First-principles data

crystal	system	functional	remark	result
an O vacancy near the interface of amorphous HfO2 on amorphous SiO2	1.2 Å into the amorphous HfO2 from interface 1	HISS	one site in one model; a metastable level in HSE06; the same calculation in HSE06 missed its lab check	transition level above valence band of amorphous HfO2 (+1/0) 4.30 eV
oxygen vacancy near the a-HfO2/a-Al2O3 interface	d = 5.2 Å from interface 2 into a-HfO2, local coordination 4 × Hf	r2SCAN meta-GGA	one site in one model; the glass itself may hold the carrier; the same calculation in HSE06 missed its lab check	transition level above valence band of amorphous HfO2 (0/-1) 4.02 eV